{"compound": "CaGaSn2", "space_group": "P4/mmm", "method": "r²SCAN", "heat of formation [eV atom⁻¹]": -0.3}
{"compound": "Sc3RhGa2", "space_group": "P4/mmm, No. 123", "method": "r²SCAN", "heat of formation [eV atom⁻¹]": -0.8}
{"compound": "CaY6Se8", "space_group": "Fm-3m, No. 225", "method": "r²SCAN+rVV10", "heat of formation [eV atom⁻¹]": -2.2}
{"compound": "SrPt2In2", "space_group": "C2/m, No. 12", "method": "r²SCAN", "heat of formation [eV atom⁻¹]": -0.8}
{"compound": "MnNi6Zn5", "space_group": "Cmmm, No. 65", "method": "r²SCAN", "heat of formation [eV atom⁻¹]": -0.2}
{"compound": "TiNbAl2", "space_group": "P4/mmm, No. 123", "method": "r²SCAN", "heat of formation [eV atom⁻¹]": -0.4}
{"compound": "ZnCoSi2O6", "space_group": "C2/c", "method": "r²SCAN+U", "heat of formation [eV atom⁻¹]": -2.5}
{"compound": "Pb6O(BO3)3F", "space_group": "Pbcm, No. 57", "method": "r²SCAN", "heat of formation [eV atom⁻¹]": -1.9}
{"compound": "Sr2Pt3Al4Ge", "space_group": "P-4m2, No. 115", "method": "r²SCAN", "heat of formation [eV atom⁻¹]": -0.9}
{"compound": "Ni5PdP2", "space_group": "Immm, No. 71", "method": "r²SCAN", "heat of formation [eV atom⁻¹]": -0.4}
{"compound": "Cd(OH)F", "space_group": "P212121", "method": "r²SCAN", "heat of formation [eV atom⁻¹]": -1.7}
{"compound": "Nb3Mo3AlSn", "space_group": "R3, No. 146", "method": "r²SCAN", "heat of formation [eV atom⁻¹]": -0.2}
{"compound": "Tl2ErYSe4", "space_group": "P2/m, No. 10", "method": "r²SCAN+rVV10", "heat of formation [eV atom⁻¹]": -1.6}
{"compound": "Ag3Al", "space_group": "R3, No. 146", "method": "r²SCAN", "heat of formation [eV atom⁻¹]": -0.1}
{"compound": "EuUI6", "space_group": "C2/c, No. 15", "method": "r²SCAN+rVV10", "heat of formation [eV atom⁻¹]": -1.4}
{"compound": "Ta2AlB6", "space_group": "P6/mmm, No. 191", "method": "r²SCAN", "heat of formation [eV atom⁻¹]": -0.4}
{"compound": "Mn2Au3", "space_group": "I4/mmm, No. 139", "method": "r²SCAN", "heat of formation [eV atom⁻¹]": -0.3}
{"compound": "ordered Sr0.5Ca0.5Ge", "space_group": "Pmc2_1, No. 26", "method": "r²SCAN", "heat of formation [eV atom⁻¹]": -0.7}
{"compound": "Mo(PO4)F", "space_group": "C2/m", "method": "r²SCAN+U", "heat of formation [eV atom⁻¹]": -2.4}
{"compound": "Tl(H2)(SeH)", "space_group": "P2_1/c, No. 14", "method": "r²SCAN+rVV10", "heat of formation [eV atom⁻¹]": -0.1}
{"compound": "Ti2NiRh2", "space_group": "Cmc2_1, No. 36", "method": "r²SCAN", "heat of formation [eV atom⁻¹]": -0.6}
{"compound": "KAgTeI6", "space_group": "P312, No. 149", "method": "r²SCAN+rVV10", "heat of formation [eV atom⁻¹]": -0.5}
{"compound": "AgCrCl6", "space_group": "C2/m, No. 12", "method": "r²SCAN+U+rVV10", "heat of formation [eV atom⁻¹]": -0.8}
{"compound": "YPuO5", "space_group": "C2/c, No. 15", "method": "r²SCAN+U", "heat of formation [eV atom⁻¹]": -2.9}